Simulation summary

Crystal	Symmetry	System	Method	Remark	Isotropic ¹³C hyperfine coupling constant [MHz]	b(¹³C) (where A∥ = a + 2b) [MHz]
4H-SiC	P63mc	vacancy of Si next to interstitial H, 4H polytype, charge 0, spin 3/2, on the hexagonal site of Si, about C3v symmetry, nucleus: C with 4 Si at 1.88 to 1.89 Å, 2.91 Å from the atom with the most spin, mean of 6 alike	r²SCAN on HSE06 geometries	a state with opposed spins is lower; not HSE06's ground state; in a test radical the isotropic part was over 25% off the all-electron value	7.22	1.78